DFT results

monoclinic yttrium niobium oxide YNbO₄ [P2/c, monoclinic] by WC (remark: doubtful: it includes the strain energy of another functional's geometry) => ΔEf -3.26 eV/atom
trigonal Hf₂Zr₂S₃Se₅ [P3m1, trigonal] by PBE+D3(BJ) => ΔEf -1.47 eV/atom